1. PtTe2 (space group P-3m1, no. 164), tin substituting for tellurium, 8.33% Sn-doped: GGA-PBEsol density of states within about 0.4 eV of the Fermi level 0.357 states/eV per atom
2. NiCo3Se4S4 (space group C2/m, no. 12): HSE (remark: doubtful: it includes the strain energy of another functional's geometry) energy of mixing from Co3NiSe8 and Co3NiS8 in the C2/m structure -3.896 meV/atom
3. Sn2OF5 (space group C2/m), N substituting for O, 1 in 4: HSE (remark: doubtful: the run may have ended in a false, metastable or unconverged electronic or spin state) theoretical widest gap near the Fermi level 2.186 eV, theoretical gap between filled and empty levels 0.000 eV, largest spin moment on one atom 0.179 μB
4. Al3Ti, (111)-cut slab, roughly 11 Å in thickness, outermost Al sites occupied by Ir: GGA-PBEsol work function 4.45 eV
5. InSc7N8 (space group P4/mmm, no. 123): GGA-PBEsol bulk modulus 207 GPa
6. BiRaO2I (space group Cmcm, no. 63), selenium substituting for iodine, substituted fraction x = 1/8: r2SCAN+D4 substitution energy 2.39 eV
7. A15 Zr3Au (space group Pm-3n), In substituting for Au, 1 in 8: r²SCAN substitution energy 0.32 eV
8. MoW2TaSe8 (space group P-6m2, no. 187), neutral vacancy on the selenium sublattice (site 2 of 4), 36-atom supercell, elemental reference states: HSE (remark: doubtful: it includes the strain energy of another functional's geometry) defect formation energy 3.42 eV
9. Pb3SeTe2 (space group P-1, no. 2): GGA-PBEsol lattice constant a 4.474 Å, lattice constant b 7.749 Å, lattice constant c 11.85 Å
10. HgCd4SeTe4 (space group P1, no. 1), gallium substituting for cadmium (site 4 of 4), substituted fraction x = 1/12: HSE substitution energy 1.09 eV
11. Nb8NiPt3 (space group C2/m): r²SCAN density of states within about 0.4 eV of the Fermi level 0.763 states/eV per atom, energy of mixing from Nb2Pt and Nb2Ni in the Fmmm structure -3.368 meV/atom
12. InAsO4 (space group I41/amd, no. 141), (100) surface plane, 10.3 Å thick film: HSE electron affinity 5.39 eV
13. Y3Si (space group Pnma, no. 62), neutral vacancy on the silicon sublattice, 32-atom supercell, Y-rich conditions: GGA-PBEsol defect formation energy 0.86 eV
14. SnTi2O6 (space group P-31m, no. 162), (10-11) surface plane, 12.4 Å thick film: HISS+SOC electron affinity 4.37 eV
15. ZrCu2Si2 (space group I4/mmm), (100) surface, 5.6 Å film: GGA-PBEsol work function 4.59 eV
16. GdPd2Si (space group Pnma), (001) surface, 8.3 Å film: HSE theoretical band gap 0.00 eV